compound	space group	functional	result
Cu6Au	R-3m	r²SCAN	field gradient Vzz (Au) -3.47 ×10²¹ V/m²; field gradient's asymmetry (Au) 0.00; quadrupole coupling size (Au) 45.9 MHz; highest NQR line (Au) 22.9 MHz
Hf2Pd3Au4	C2/m	r²SCAN	field gradient Vzz (Hf) -3.63 ×10²¹ V/m²; field gradient's asymmetry (Hf) 0.61; quadrupole coupling size (Hf) 296 MHz; highest NQR line (Hf) 60.9 MHz
Mg₂IrSn₂	C2/m, no. 12	r²SCAN	field gradient Vzz (Ir) -11.9 ×10²¹ V/m²; field gradient's asymmetry (Ir) 0.59; quadrupole coupling size (Ir) 234 MHz; highest NQR line (Ir) 124 MHz
TaIrZn	P-62m, no. 189	r²SCAN	field gradient Vzz (Ta) -8.63 ×10²¹ V/m²